Computed values

We ran r²SCAN+D3(BJ) on Al4Te2SeS (R3m) and found that its atomic volume is 27 Å³/atom.